Computed values

compound & symmetry & case & method & remark & conduction-band effective mass [mₑ] \\
\hline
SnZrPb$_{2}$O$_{6}$ & Amm2 & - & r2SCAN & - & 0.33 \\
ordered Na$_{0.5}$Li$_{0.5}$Ta$_{0.5}$Nb$_{0.5}$O$_{3}$ & C2 & under biaxial strain of +2% in the (100) plane & GLLB-SC & doubtful & 5.21 \\
ordered Al$_{0.25}$Ga$_{0.75}$BNP & P$\bar{6}$m2 & under biaxial strain of +1% in the (0001) plane & optB88-vdW & - & 0.12 \\
InScYN$_{3}$ & Imm2 & - & rSCAN & - & 0.43 \\
HfZr3O8 & Immm & - & PBEsol & doubtful & 0.82 \\
SnPbI$_{6}$ & - & free-standing 2D crystal, in-plane ε$_{xx}$ = ε$_{yy}$ = +4.8% & GLLB-SC & doubtful & 3.25 \\
ordered LiTa$_{0.5}$Nb$_{0.5}$O$_{3}$ & R$\bar{3}$ & external pressure of 12 GPa & PBE & - & 0.66 \\
VSeTe & - & free-standing 2D crystal, uniaxial Δa/a$_{0}$ = +1%, with a the shortest lattice vector & r2SCAN+rVV10 & - & 0.78 \\